{"formula": "BiSbSeTe2", "sg": "R-3m, no. 166", "case": "nanosheet, 3 layers thick", "xc": "rev-vdW-DF2", "remark": "doubtful", "electron affinity (EA) [eV]": 4.8}
{"formula": "K3OBr", "sg": "P4/mbm", "case": "(101) surface, 10.6 Å film", "xc": "r2SCAN+D4", "electron affinity (EA) [eV]": 0.7}
{"formula": "Al2InP3 (010) surface", "sg": "Cc, no. 9", "case": "11.9 Å thick film", "xc": "HISS", "electron affinity (EA) [eV]": 4.0}
{"formula": "BeCN2", "case": "(100) film, about 9 Å thick (on the ordered crystal's own axes), with Si for the outermost C", "xc": "WC", "electron affinity (EA) [eV]": 4.4}
{"formula": "CaHPZn (11-20) surface", "sg": "P63mc, no. 186", "case": "6.0 Å thick film", "xc": "r2SCAN+rVV10", "electron affinity (EA) [eV]": 3.1}
{"formula": "AsFSrZn", "case": "(100)-oriented film, thickness ≈ 8 Å, Sb substituted for the outermost As", "xc": "hybrid DFT (HSE06)", "electron affinity (EA) [eV]": 2.5}
{"formula": "AgInSe3Zn (010) surface", "sg": "Cm, no. 8", "case": "6.2 Å thick film", "xc": "DFT (r2SCAN)", "electron affinity (EA) [eV]": 4.2}
{"formula": "BaClHO (010) surface", "sg": "Pnma, no. 62", "case": "9.5 Å thick film", "xc": "hybrid DFT (HSE06)", "electron affinity (EA) [eV]": 0.9}